## In2Sn2S5 (C2/m)
r2SCAN+rVV10 results
electron effective mass along [010]: 0.38 m_e
electron effective mass at 3° from the c axis: 0.43 m_e
electron effective mass at 3° from the normal to the bc plane: 0.48 m_e

## chalcopyrite Ga0.5Al0.5As (I-42d, no. 122)
DFT-r2SCAN results
ab-plane effective electron mass: 0.34 m_e
c-axis electron effective mass: 0.35 m_e

## CsGdMgS3 (Cmcm)
r2SCAN+rVV10 results
c-axis electron effective mass: 5.2 m_e
m_e* along a: 8.9 m_e

## RbWSbO6 (Ima2)
DFT-r2SCAN results
electron effective mass along [010]: 1.7 m_e
m_e* along a: 2.4 m_e
c-axis electron effective mass: 2.6 m_e

## K2CdF4 (Pbam, no. 55)
DFT-r2SCAN results
c-axis electron effective mass: 0.54 m_e
electron effective mass along [010]: 0.62 m_e
m_e* along a: 0.67 m_e

## C7H11CuI2N2 (C2/m)
r2SCAN+rVV10 results
c-axis electron effective mass: 1.1 m_e
electron effective mass along [010]: 3.4 m_e
effective electron mass along a*: 22 m_e

## Na2CuFeF7 (Cc, no. 9)
r2SCAN+U results
m_e* at 5° from [101]: 48 m_e

## Li4PuO4 (C2/m, no. 12)
DFT-r2SCAN results
electron effective mass along [010]: 4.3 m_e
m_e* (7° from [100]): 26 m_e

## hexagonal GdH3 (P-3c1, no. 165)
DFT-r2SCAN results
ab-plane effective electron mass: 0.47 m_e
c-axis electron effective mass: 0.55 m_e

## Ba3(CO3)Cl4 (Pnma, no. 62)
DFT-r2SCAN results
electron effective mass along [010]: 1.0 m_e
c-axis electron effective mass: 1.1 m_e
m_e* along a: 2.7 m_e

## GdCrVO6 (Cc, no. 9)
r2SCAN+U results
electron effective mass along [010]: 5.5 m_e
effective electron mass along a*: 5.7 m_e

## LiRh(SO4)2 (C2/m, no. 12)
DFT-r2SCAN results
electron effective mass along [010]: 0.70 m_e
m_e* at 2° from [101]: 8.5 m_e
m_e* at 13° from [10−1]: 13 m_e

## BaZnO2 (Pnma, no. 62)
DFT-r2SCAN results
m_e* along a: 0.41 m_e
electron effective mass along [010]: 0.47 m_e
c-axis electron effective mass: 0.47 m_e

## BeSiO3 (Ibam, no. 72)
DFT-r2SCAN results
electron effective mass along [010]: 0.49 m_e
c-axis electron effective mass: 0.51 m_e
m_e* along a: 0.56 m_e

## Sr3Al2PuO9 (P-3m1, no. 164)
DFT-r2SCAN results
ab-plane effective electron mass: 11 m_e
c-axis electron effective mass: 32 m_e

## IF7 (Aea2)
r2SCAN+rVV10 results
m_e* along a: 1.2 m_e
electron effective mass along [010]: 1.2 m_e
c-axis electron effective mass: 1.4 m_e

## C8H10FNO4 (C2, no. 5)
r2SCAN+rVV10 results
m_e* along a: 1.8 m_e
electron effective mass along [010]: 5.2 m_e

## Rb2ZnGeSe4 (I-42m, no. 121)
r2SCAN+rVV10 results
ab-plane effective electron mass: 0.51 m_e
c-axis electron effective mass: 0.72 m_e

## TcH2Br6 (C2/c)
r2SCAN+rVV10 results
electron effective mass at 2° from the c axis: 11 m_e
electron effective mass along [010]: 41 m_e

## KCaBiCl6 (P-31c, no. 163)
r2SCAN+rVV10 results
ab-plane effective electron mass: 2.4 m_e
c-axis electron effective mass: 7.0 m_e

## BiAlO3 (Pnma)
DFT-r2SCAN results
electron effective mass along [010]: 0.28 m_e
m_e* along a: 0.49 m_e
c-axis electron effective mass: 0.74 m_e

## LiAcBiH (P3m1, no. 156)
DFT-r2SCAN results
ab-plane effective electron mass: 0.27 m_e
c-axis electron effective mass: 0.56 m_e

## C17H21BrO (P2_1, no. 4)
r2SCAN+rVV10 results
electron effective mass along [010]: 1.9 m_e
m_e* along a: 2.5 m_e

## Li2MnRuO6 (C2, no. 5)
r2SCAN+U results
m_e* along a: 2.0 m_e
electron effective mass along [010]: 4.8 m_e

## K7O2Br3 (I4/mmm)
r2SCAN+rVV10 results
ab-plane effective electron mass: 0.41 m_e
c-axis electron effective mass: 0.47 m_e

## C18H10N2S2 (Pmn2_1, no. 31)
r2SCAN+rVV10 results
c-axis electron effective mass: 6.0 m_e
m_e* along a: 7.2 m_e
electron effective mass along [010]: 19 m_e

## ordered Cs0.5K0.5PbCl3 (R3, no. 146)
r2SCAN+rVV10 results
ab-plane effective electron mass: 1.0 m_e
c-axis electron effective mass: 1.2 m_e

## warwickite-type CoFeO(BO3)
r2SCAN+U results
electron effective mass along [010]: 1.9 m_e
m_e* along a: 30 m_e
c-axis electron effective mass: 34 m_e

## LaCe(AsO4)2 (I-4m2, no. 119)
r2SCAN+U results
ab-plane effective electron mass: 41 m_e
c-axis electron effective mass: 12 m_e

## C12H7ClFN3 (P-1, no. 2)
r2SCAN+rVV10 results
m_e* along a: 2.3 m_e

## Rb7K5O6 (Amm2)
r2SCAN+rVV10 results
electron effective mass along [010]: 0.38 m_e
c-axis electron effective mass: 0.43 m_e
m_e* along a: 0.45 m_e

## aleksite (PbBi2Te2S2)
r2SCAN+rVV10 results
ab-plane effective electron mass: 0.12 m_e
c-axis electron effective mass: 0.26 m_e